Calculated properties

With PBE0-D3(BJ)//ωB97X-D3(BJ), we obtain for gaseous TaHCl⁻ (triplet, anion of: chlorohydridotantalum) (remark: a ground state's spin is unsure) an electronic energy of the quintet relative to the triplet of -0.04 eV.

Calculations on gaseous IrI2⁺ (triplet, cation of: iridium diiodide) with PBE0-D3(BJ)//ωB97X-D3(BJ) (remark: a ground state's spin is unsure) yield an electronic energy of the quintet relative to the triplet of -0.04 eV.

With ωB97M-V//ωB97X-D3(BJ), we obtain for gaseous RuCl2Br⁺ (triplet, cation of: bromodichlororuthenium) (remark: a ground state's spin is unsure) an electronic energy of the quintet relative to the triplet of 0.09 eV.

Calculations on gaseous MoCl(CO)2⁺ (triplet, cation of: dicarbonylchloromolybdenum) with r2SCAN-D4//ωB97X-D3(BJ) (remark: a ground state's spin is unsure) yield an electronic energy of the quintet relative to the triplet of 0.36 eV.